First-principles data

## AlB2-type HfB2 (P6/mmm), (10-11) surface, 6.4 Å film
r2SCAN results
N(E) within ~0.2 eV of E$_F$: 0.263 states/eV per atom

## F6 Ra1 Sr2 (I4/mmm, no. 139)
HSE06 results
computed E$_g$^dir: 8.245 eV

## Mo1 S8 Sn1 Zr2 (C2/m, no. 12), neutral S-site vacancy (VS) (next to 1 Sn and 2 Zr), 24-atom host supercell, chemical potentials taken from the elemental phases
LDA results
remark: doubtful: it includes the strain energy of another functional's geometry
E$_{form}$: 2.3 eV

## C4 Ni1 Sc3 (Immm, no. 71)
rev-vdW-DF2 results
N(E) within ~0.4 eV of E$_F$: 0.328 states/eV per atom

## Ni1 Sn1(10$\bar{1}$1) surface (P6/mmm, no. 191), slab thickness = 8.3 Å
r2SCAN results
N(E) within ~0.2 eV of E$_F$: 0.698 states/eV per atom

## C2 Ge5 Si3 (Imm2, no. 44)
LDA results
N(E) within ~0.2 eV of E$_F$: 0.105 states/eV per atom

## As1 La2 Sb1 (C2/m, no. 12)
SevenNet-l3i5 (machine-learned potential) results
volume: 32 Å³ per atom

## Bi2 Ga1 In6, slab model of the (001) surface, film thickness ~8 Å, plane indexed on the ordered lattice, Hg replacing the outermost In atoms
PBEsol results
average distance from each atom to its closest neighbor: 3.088 angstrom
separation of the outermost nuclei along the surface normal: 5.053 angstrom
nearest-neighbour distance from a substitution site to the rest of the slab: 3.089 angstrom

## NiZrGeAs (P4/nmm), (100) surface, 7.4 Å film
PBEsol results
N(E) within ~0.2 eV of E$_F$: 0.810 states/eV per atom

## Ag2 Ba1 Cu1 F8 (I$\bar{4}$, no. 82), neutral Cu self-interstitial ($\mathrm{Cu_{i}}$), 24-atom host supercell, chemical potentials taken from the elemental phases
LDA results
remark: doubtful: it includes the strain energy of another functional's geometry
E$_{form}$: -1.6 eV

## L21 MnCo$_2$Al(110) surface, slab thickness = 9.9 Å
HSE06 results
remark: doubtful: it includes the strain energy of another functional's geometry
γ$_{surf}$: 1.7 J m⁻²

## Ca1 Sb2 Zn2(110) surface (Amm2, no. 38), slab thickness = 12.2 Å
r2SCAN results
remark: doubtful: it includes the strain energy of another functional's geometry
γ$_{surf}$: 0.7 J m⁻²

## SrLa2Cu4Ag2 (Amm2)
PBEsol results
volume: 22 Å³ per atom

## zircon-type EuCrO$_4$(100) surface, slab thickness = 10.9 Å
SevenNet-0 (machine-learned potential) results
γ$_{surf}$: 0.3 J m⁻²

## Ag4 Ga3 Mg1 Sr2 (P$\bar{4}$m2, no. 115)
r²SCAN-L results
N(E) within ~0.4 eV of E$_F$: 0.515 states/eV per atom

## As1 In6 N2 P3 (Cm, no. 8), neutral In-site vacancy (VIn) (site 2 of 4), 36-atom host supercell, chemical potentials taken from the elemental phases
HSE06 results
remark: doubtful: it includes the strain energy of another functional's geometry
E$_{form}$: 2.9 eV

## Mg2 Pd1 (I4$_1$/amd, no. 141), neutral Mg-site vacancy (VMg) (14-fold site), 48 atoms per supercell
r2SCAN results
average nearest-neighbor outward relaxation at the defect site: 0.000 angstrom
maximum host-atom displacement Δr$_{max}$: 0.164 angstrom

## Al1 Cu1 F6 (R$\bar{3}$, no. 148), neutral Cu-site vacancy (VCu), 32-atom host supercell, chemical potentials taken from the elemental phases
PET-OMat-S (machine-learned potential) results
E$_{form}$: 8.5 eV

## MgNb2Ir3 (P4/mmm), (110) surface, 8.2 Å film
PBEsol results
γ$_{surf}$: 2.6 J m⁻²

## Ca2 Li1 N1 Te1 (P4/mmm, no. 123), neutral Te-site vacancy (VTe), 30-atom host supercell, chemical potentials taken from the elemental phases
PBEsol results
E$_{form}$: 3.8 eV

## M-gadolinium tantalate(010) surface, slab thickness = 16.5 Å
HSE12 results
IP: 8.4 eV

## Cr1 O4 Pd1 (I4$_1$md, no. 109)
PBEsol results
remark: doubtful: the cell is unstable against strain in DFT
elastic stiffness constant C$_{11}$: 450.4 GPa
elastic stiffness constant C$_{12}$: 53.49 GPa
elastic stiffness constant C$_{13}$: 184.1 GPa
elastic stiffness constant C$_{33}$: 459.8 GPa
elastic stiffness constant C$_{44}$: 111.6 GPa

## Cl6 Cs2 K1 Rh1 (Fm$\bar{3}$m, no. 225), neutral Cl-site vacancy (VCl), 40-atom host supercell, chemical potentials taken from the elemental phases
PBEsol results
E$_{form}$: 2.4 eV

## Sn5Ge3Si4 (Pm)
MS0 results
N(E) within ~0.4 eV of E$_F$: 0.069 states/eV per atom